First-principles data

At the PBEsol level, zinc blende AlN with Y on 16.7% of the cation sites (stress-free, one quasi-random Al40Y8N48 cell) (remark: not checked against measurements) shows a cell parameter a of 4.514 Å.
At the r2SCAN level, wurtzite GaN alloyed with La at 33.3% of the cation sites (unstressed, disorder represented by a single Ga32La16N48 quasirandom cell) (remark: not checked against measurements) shows a cell parameter a of 3.445 Å and a lattice parameter c of 5.532 Å.
According to LDA, wurtzite Al0.67Sc0.33N with Si on 4.17% of the cation sites and C on 4.17% of the anion sites (stress-free, one quasi-random Al30Sc16Si2C2N46 cell) (remark: not checked against measurements) has a cell parameter a of 3.248 Å and a lattice parameter c of 4.904 Å.
At the PBEsol level, Mg/Ta co-substituted AlN in the layered hexagonal phase, kept flat, with cation-site fractions of 16.7% and 8.33%, respectively (epitaxially strained to the (0001) plane of the wurtzite phase at +3% biaxial strain, single Al36Mg8Ta4N48 SQS) (remark: not checked against measurements) shows a cell parameter a of 3.284 Å and a lattice parameter c of 4.297 Å.